Q: What does PET-OMAD-S (machine-learned potential) give for the (10-10) surface of hexagonal tungsten mononitride (No. 186) (7.6-Å-thick slab)?
A: The γ_surf is 1.55 J/m².

Q: What does PBE give for the (001) surface of orthorhombic BaAg₂SnS₄ (No. 23) (4.2-Å-thick slab)?
A: The γ_surf is 0.25 J/m².

Q: What does PET-OMAD-S (machine-learned potential) give for the (100) surface of monoclinic SiGeO₄ (No. 4) (4.4-Å-thick slab)?
A: The γ_surf is 0.47 J/m².

Q: What does PET-OMat-S (machine-learned potential) give for the (0001) surface of Mn3Pt (P63/mmc) (4.0 Å film)?
A: The γ_surf is 2.07 J/m².

Q: What does r2SCAN give for the (010) surface of orthorhombic silicon(IV) oxide (No. 33) (14.2-Å-thick slab)?
A: The γ_surf is 2.16 J/m².
In experiments on SiO2 (phase not stated), the mean surface energy is 0.3 J/m².

Q: What does PET-MAD-S 1.6 (machine-learned potential) give for the (110) surface of chalcopyrite cadmium germanium diarsenide (8.6-Å-thick slab)?
A: The γ_surf is 0.59 J/m².

Task: estimate the PET-OMAD-S (machine-learned potential) result for the (110) surface of cubic MgCuSn (No. 216) (4.4-Å-thick slab).
Answer: γ_surf 0.92 J/m²

Task: estimate the PBEsol result for the (010) surface of W2Mo (Fmmm) (8.9 Å film).
Answer: γ_surf 3.43 J/m²